DFT results

At the optB86b-vdW level, an antiparallel bilayer of CdCl2 sliding from AbC AcB to AbC BaC stacking (sites lettered from the bottom, anions in capitals) (remark: not checked against measurements; this method probably binds layers somewhat too strongly) shows an interlayer binding energy of 15.56 meV/Å², a sliding barrier of 13.87 meV per unit cell and a sliding barrier per area of 1.098 meV/Å².
According to DFT-LDA, a parallel bilayer of GaSe sliding from AbbA BccB to AbbA CaaC stacking (at +4% biaxial strain, sites lettered from the bottom, anions in capitals) (remark: not checked against measurements; the LDA lacks long-range dispersion) has an interlayer binding energy of 9.91 meV/Å².
At the DFT-LDA level, a ZrSSe (Se-Zr-S from the bottom) on SnSe<sub>2</sub> bilayer as its top layer slides from the AbC AbC into the AbC BcA stacking (stacking order: bottom → top, anions: uppercase, in-plane lattices: strained to match) (remark: not checked against measurements; the LDA lacks long-range dispersion) shows an interlayer binding energy (in AbC AbC stacking) of 14.01 meV/Å².
According to optB86b-vdW, a SnSSe (Se-Sn-S from the bottom) on PtSe<sub>2</sub> bilayer as its top layer slides from the AbC AbC into the AbC BcA stacking (stacking order: bottom → top, anions: uppercase, in-plane lattices: strained to match) (remark: not checked against measurements; sensitive to the choice of valence shells) has an interlayer binding energy (in AbC BcA stacking) of 23.01 meV/Å², a sliding barrier (out of AbC BcA stacking) of 25.59 meV per unit cell, a sliding barrier per area (out of AbC BcA stacking) of 2.124 meV/Å², a sliding barrier (out of AbC AbC stacking) of 21.92 meV per unit cell and a peak interlayer shear stress (out of AbC BcA stacking) of 478 MPa.